Computed values

According to HISS, a CsK2Br3(010) slab in Immm, no. 71 (6.9 Å thick layer) has a calculated VBM–CBM gap of 5.9 eV.
According to GGA-PBEsol, a (110)-oriented slab of Cs2CrF6 (~13 Å thick, outermost F replaced by Cl) has a work function φ of 6.2 eV.